{"compound": "MgS/In0.5Al0.5P on GaAs(110)", "method": "HSE06 + spin-orbit coupling", "remark": "this method failed a lab check: barrier for electrons", "conduction band offset (In0.5Al0.5P relative to MgS) [eV]": -0.295}
{"compound": "Ga2Al2Sb2O9", "space_group": "Pbam, No. 55", "system": "300 K", "method": "r2SCAN", "anharmonic phonon linewidth as a percentage of phonon frequency (weighted by heat capacity)": 2.2}